Simulation summary

the reaction CH3CH2CH2* → CH3CHCH2* + H* on Mo(321) | harmonic transition-state theory on optB88-vdW//rev-vdW-DF2 (remark: the same calculation in rev-vdW-DF2 missed its lab check on barriers) | log10(kf/s⁻¹) at 200 °C 12.0 | log10(kf/s⁻¹) at 300 °C 12.2 | log10(kf/s⁻¹) at 400 °C 12.3 | common logarithm of the rate constant of the back reaction in s⁻¹ per site, at 300 °C and unit coverages 8.4
gas-phase dissociative ionization e⁻ + BMe2(PH3) → BMe(PH3) + CH3⁺ + 2 e⁻ | ωB97M-V//ωB97X-D3(BJ) (remark: not checked against measurements; a ground state's spin is unsure) | thermochemical threshold Eth(0 K) 13.72 eV
a-Si3N4 surface bearing 4.3 NH2 groups and 4.3 NH groups per nm², reaction Mo(CO)6 → MoC6O6(NH2)* (in which the surface's Si-N bond parts, with what it took from the surface in brackets) at a full inhibitor layer of pivalic acid (bound by tBuCOOH + NH2* → C5H9O2* + NH3; 3.4 per nm²), 1.16 nm² surface unit cell, gas-phase pressure of 10 Pa | transition-state theory on optB88-vdW//r2SCAN+rVV10 (remark: not checked against measurements; from a constrained structure, not a true saddle; its edge-sharing tetrahedra may be unusually reactive; one patch of a glass that a learned potential made; the slab has a lower form; with estimated vibrations) | lg(k/s⁻¹) for the reaction starting from the adsorbed state, 250 °C -38.4
clean Ru(0001), HfCl4 adsorbed on a full inhibitor layer of butylamine (bound by BuNH2 → C4H10N* + ½ H2; 2.5 per nm²), 1.57 nm² surface unit cell, gas-phase pressure of 10 Pa | transition-state theory on rev-vdW-DF2//r2SCAN+rVV10 (remark: not checked against measurements; with estimated vibrations) | log10 of the fractional coverage of physisorbed or chemisorbed intact molecules in equilibrium with the gas at 250 °C, not counting reactions -6.2